DFT results

LDA on r²SCAN+rVV10 geometries run on a free-standing (010) film of 6 cation layers cut from antipolar orthorhombic (Pbca) Hf0.5Zr0.5O2, indexed on a 10.0 × 5.2 × 5.1 Å cell, Hf and Zr in alternate planes, with 2 H2O taken up on each face per 51 Å² cell (remark: the same calculation in r2SCAN+rVV10 missed its lab check) finished: surface energy γ (mean of both faces, relative to the crystal and free H2O at 0 K) = 0.3 J/m², total-energy change on adsorption per H2O added to the pristine slab (negative if stabilizing) = -2.535 eV
r²SCAN on r²SCAN+rVV10 geometries run on substrate-free ZrO2 film 8 cation layers thick, cut parallel to the (110) plane of the monoclinic P21/c crystal, at -3% biaxial strain, bare (remark: not checked against measurements) finished: surface energy γ (mean of both faces, relative to the equally strained crystal) = 1.7 J/m², energy with respect to strain-free monoclinic bulk (P21/c) = 549.3 meV per cation, energy of the corresponding bulk at the same strain with respect to unstrained monoclinic (P21/c) bulk = 80.1 meV per cation, abs(E_vac(top face) − E_vac(bottom face)) = 0.00 eV